Crystal  Symmetry  System  Method  Result
orthorhombic Mg3Te2Se  Cmc21  temperature: 600, bands: hse06, carriers: holes, doping: 19  r2SCAN's bands fitted to HSE06's (with spin-orbit coupling)  band gap used in the calculation (HSE06 with spin-orbit coupling) 3.13 eV
orthorhombic DyTcFe  Imma  -  r2SCAN meta-GGA  shear modulus of elasticity 46 GPa; Young's modulus E 124 GPa
monoclinic Ag7Te3S  Cm  -  r2SCAN+rVV10  density ρ 7.53 g/cc; formation energy ΔE_cp relative to the most competing phases 56 meV atom⁻¹; cohesive energy of the solid 3.01 eV per atom; N(E_F) 0.38 per eV per atom
tetragonal Ga2GeSe(110) surface  I-42d  -  r2SCAN meta-GGA  surface energy γ 0.63 J/m²
Tl3SiTe3  P-1  -  DD-r2SCANH with spin-orbit coupling  calculated E_g 1.36 eV
tetragonal Rb3Ta(O2)4  I-42m  -  r2SCAN meta-GGA  calculated E_g 3.93 eV
orthorhombic Y4ZnSi3  Pmm2  -  r2SCAN meta-GGA  rms electron velocity at the Fermi level 3.53 10⁵ m/s; plasma frequency for light polarized along a 3.75 eV; ω_p (E ∥ b) 1.92 eV; ω_p (E ∥ c) 1.69 eV
hexagonal ZrCl2  P63/mmc  -  a model fitted to full electron-phonon transport (PBEsol, on bands fitted to HSE06's)  n-type PF_max (averaged over directions, model fitted to full electron-phonon matrix elements) 21 μW/(cm K²)
tetragonal Cd4ZnTe5  I-4  -  r2SCAN with the gap of HSE06, with independent particles  maximum refractive index over all polarization directions at a wavelength of 1550 nm 2.73
Zr3ZnN  Cmcm  -  r2SCAN, with independent particles  Im(ñ) of the film at 365 nm 2.23; n (film, λ = 365 nm) 2.45
rhombohedral Ti5Al2CN2(01-15) surface  R3m  -  r2SCAN meta-GGA  surface energy γ 2.07 J/m²
orthorhombic Hf3Mn2Ga6(102) surface  Pmmn  -  r2SCAN meta-GGA  surface energy γ 1.60 J/m²